| crystal | case | functional | remark | result |
|---|---|---|---|---|
| interstitial O near the interface of SiO2 on Si(110) | 1.7 Å into the Si from interface 1, bonded to 2 Si at charge 0, bonded to 2 Si at charge -2 | hybrid DFT (HSE06) | one site in one model; one charge is only metastable; its rebonding leaves an atom further out short of a bond; the defect moves or rebonds away from this site; its depth differs with its charge; this method missed its lab check | 0/-2 trap level above the valence band edge of amorphous SiO2 5.97 eV; trap level (0/-2) below EC of a-SiO2 1.50 eV |
| silicon on the carbon site near the interface of SiO2 with the polar faces of 4H-SiC (model 3) | 0.7 Å into the 4H-SiC from interface 1, the Si face, (0001), of 4H-SiC against SiO2, at a site bonded to 4 Si | hybrid DFT (HSE06) | one site in one model; a metastable level; this method missed its lab check | +1/0 trap level above the valence band edge of amorphous SiO2 2.52 eV; trap level (+1/0) below EC of a-SiO2 4.96 eV |
| interstitial H near the interface of SiO2 on relaxed Si0.75Ge0.25(001) | 5.8 Å into the amorphous SiO2 from interface 2, bonded to 1 O at charge +1, bonded to 1 Si at charge -1 | hybrid DFT (HSE06) | one site in one model; one charge is only metastable; its depth differs with its charge; this method missed its lab check | 0/-1 trap level above the valence band edge of amorphous SiO2 3.95 eV; trap level (0/-1) below EC of a-SiO2 3.52 eV |
| a Si dangling bond (backed by two O and one Ge) near the interface of SiO2 on Ge(001) | 1.1 Å into the amorphous SiO2 from interface 2 | hybrid DFT (HSE06) | one site in one model; one charge is only metastable; a nearby site is lower; a lower state of another sort isn't counted; this method missed its lab check | 0/-1 trap level above the valence band edge of amorphous SiO2 4.66 eV; trap level (0/-1) below EC of a-SiO2 2.81 eV |